| Crystal | Space group | Functional | Remark | Bulk modulus divided by modulus of rigidity | Longitudinal sound velocity [km s⁻¹] | Transverse elastic wave velocity vt [km s⁻¹] | Average speed of sound [km s⁻¹] | θD [K] | Minimal lattice thermal conductivity (k_min) [W/mK] |
|---|---|---|---|---|---|---|---|---|---|
| CoRhAs | P4/nmm | DFT (r2SCAN) | metallic, and in good metals electrons carry most of the heat | 2.76 | 5.45 | 2.69 | 3.02 | 382 | 1.1 |